First-principles data

Ga-Zn-O in the amorphous phase (Ga:Zn at. ratio 1:2), Ga atom (neighbours O at 1.82, 1.83, 1.87 and 1.87 Å; nearest metal Zn at 2.95 Å; 4.27 Å from the defect) at an O vacancy (charge +1; the missing O was bonded to 1 Ga and 3 Zn; nearest metals Ga at 1.7 Å, Zn at 1.8 Å, Zn at 2.6 Å, Zn at 2.6 Å and Zn at 3.5 Å); HSE06 on r2SCAN geometries (remark: a learned potential made the glass; this form is never the stable one in HSE06); net s spin on the atom (in its PAW sphere): 0.002 electrons; net p spin on the atom (in its PAW sphere): 0.003 electrons; net d spin on the atom (in its PAW sphere): 0.001 electrons
HfO2 (Pca21), N on O's site, charge +2, spin 1/2, on the O site with 3 Hf at a mean 2.10 Å, about C1 symmetry, nucleus: Hf with 6 O at 1.99 to 2.28 Å and 1 N at 2.10 Å, 2.1 Å from the atom with the most spin; r2SCAN on HSE06 geometries (remark: the electron may be partly the host's own); net spin on the atom (in its Voronoi cell): 0.000 electrons
bare Al(111) surface, O atom (in ClMoO2; bonded to Mo, and to Al of the surface; one of 2 alike) of the adsorbed product of the step MoO2Cl2 → MoO2Cl* + Cl*, coverage 0.91 per nm²; PBEsol ΔSCF on r2SCAN+rVV10 geometries (remark: not checked against measurements; not fully relaxed in its magnetic state; the product may have lower forms); core-level O 1s binding-energy shift (relative to O bonded to Mo in gaseous MoO2Cl2, after adding the adsorbate-free surface's work function): -4.38 eV
perovskite SrTiO3 with 1 Al and 1 Ta both substituting for Ti per 4 formula units, lowest arrangement found, stress-free, space group P4/m, pseudocubic axes a ≤ b ≤ c; PBEsol on r2SCAN+rVV10 geometries (remark: not checked against measurements); mean Born effective charge of O along a: -2.87 e; mean Born effective charge of O along b: -2.87 e; mean Born effective charge of O along c: -2.92 e
hexagonal niobium nitride (P-6m2, no. 187), Si_Nb, rich limits set by the pure elements or spontaneous vacancies, ignoring other compounds; RPBE on r2SCAN geometries (remark: not checked against measurements); solution energy (Nb-rich, Si from bulk Si): 3.88 eV; solution energy (N-rich, Si from bulk Si): 1.97 eV
orthorhombic Mo2CoB2 (Immm, no. 71), (011) top surface, current along [100], single crystal with fully diffuse surfaces; r2SCAN + a Boltzmann size-effect model (remark: not checked against measurements; its bulk resistivity comes from a calculation that missed its lab check); thin-film resistivity at 295 K (5 nm thick): 31.4 μΩ cm; thin-film resistivity at 295 K (10 nm thick): 25.8 μΩ cm; thin-film resistivity at 295 K (20 nm thick): 23.0 μΩ cm
gaseous Si(NMe2)(OMe), name: (dimethylamido)(methoxo)silicon; r2SCAN-D4//ωB97X-D3(BJ) (remark: not checked against measurements); vertical ionization energy: 8.30 eV; adiabatic ionization energy: 7.79 eV
pristine W(110), reaction HfCp(NMe2)3 → C11H22HfN3* + H* (by C-H scission; HfCp(NMe2)3 = (cyclopentadienyl)tris(dimethylamido)hafnium) at a full inhibitor layer of octylphosphonic acid (bound by OctPO3H2 → PC8H18O3* + ½ H2; 5.4 per nm²), 1.48 nm² cell; rev-vdW-DF2//r2SCAN+rVV10 (remark: not checked against measurements; a surface atom is drawn up, over an unknown barrier; from a constrained structure, not a true saddle); transition-state energy (relative to the separated reactants): 10.98 eV; activation barrier (from the adsorbed state): 11.51 eV; shift of the transition-state energy by the inhibitor (inhibited less uninhibited surface, each at its best site): 13.65 eV
β-Si3N4 (P63/m), N on Si's site, charge 0, spin 1/2, about C1 symmetry, nucleus: N with 2 Si at 1.64 Å, 2.31 Å from the atom with the most spin; HSE06; principal ¹⁴N hyperfine value (smallest in size): 36.9 MHz; principal ¹⁴N hyperfine value (middle in size): 37.4 MHz; principal ¹⁴N hyperfine value (largest in size): 63.9 MHz; core-polarization part of the isotropic ¹⁴N hyperfine coupling: -8.12 MHz
reaction 40/13 Al3Ta(s) + TaCp(CO)4(g) → 4/3 Al2O3(s) + 1.641 Al4C3(s) + 53/13 TaC(s) + 5/2 H2(g); r2SCAN+rVV10//rev-vdW-DF2 (remark: this method missed its lab check, putting depositions too far uphill); electronic reaction energy: -20.83 eV; reaction free energy with each gas at 1 bar (200 °C): -21.21 eV; reaction free energy with each gas at 1 bar (300 °C): -21.14 eV; reaction free energy with each gas at 1 bar (400 °C): -21.07 eV
wurtzite-type Al0.67Sc0.33N containing O at 12.5% of anion sites and charge-balancing cation vacancies at 4.17% of cation sites, stress-free, one quasi-random Al30Sc16N42O6 cell, single domain; r2SCAN (remark: the same calculation in r2SCAN+rVV10 missed its lab check); piezoelectric constant d33: 21.1 pm/V; piezoelectric constant d31: -7.3 pm/V; piezoelectric constant d15: -2.2 pm/V; piezoelectric constant d33,f of a clamped film (along c): 12.37 pm/V
acetic acid adsorbed on a free monolayer of h-BN, coverage 0.74 per nm², intact; HSE06-D3//r2SCAN+rVV10 (remark: not checked against measurements); adsorption energy (negative if bound): -0.29 eV
oxygen at the coincidence-lattice interface of ruthenium (0001) with the nitrogen-terminated (111) face of TiN, one solute atom per 1.01 nm², matched at 16:13 surface cells, rotated by 13.9°, TiN strained by 0.3% and 0.3%; r2SCAN (remark: this method missed its lab check; an idealized interface, with no sites tried inside the TiN); Rice-Wang change in the work of separation per solute atom (negative if embrittling) (solute on the Ru fracture surface): -2.28 eV; change in the work of separation per area (solute on the Ru fracture surface): -0.36 J/m²
pristine Ru(0001), reaction SiH3(NiPr2) → SiH2(NiPr2)* + H* (SiH3(NiPr2) = (diisopropylamino)silane) at a full inhibitor layer of (dimethylamino)trimethylsilane (bound by SiMe3(NMe2) → SiC5H14N* + ½ H2; 1.9 per nm²), 1.57 nm² cell, gas at 10 Pa; transition-state theory on r2SCAN+rVV10 (remark: not checked against measurements; other bonds change too; the inhibitors move aside, over an unknown barrier; with estimated vibrations); log10 of the reverse rate constant in s⁻¹ (250 °C): 11.2; log10 of the reaction probability per collision (250 °C): 0.0
Cl diffusion into the Si-terminated NiSi2(111) surface, 2.0 Cl atoms/nm², from its most stable site on the surface to that up to 2.58 Å deep; rev-vdW-DF2 + harmonic transition-state theory (remark: not checked against measurements; a lower route may have been missed; rough, as the saddle is mainly a motion of other atoms; the saddle leads to a state with a displaced host atom); log10 of the rate constant in s⁻¹ (200 °C): -48.9; log10 of the rate constant in s⁻¹ (300 °C): -38.3; log10 of the rate constant in s⁻¹ (400 °C): -30.8
amorphous InGaZnO4 of low density (5.53 g/cm³), O atom (bonded to 1 In and 2 Ga; 2.72 Å from the defect) at an O vacancy holding one H (charge -1; as H on metal; the missing O was bonded to 2 In and 1 Ga; nearest metals Ga at 2.0 Å, In at 2.6 Å, In at 2.9 Å, Ga at 2.9 Å and Zn at 3.3 Å); HSE06 on r2SCAN geometries (remark: such values missed their lab check; a learned potential made the glass; metals trap two of the electrons, and in HSE06 such forms are almost never as stable as charge +1); quadrupole coupling C_Q of ¹⁷O: 5.53 MHz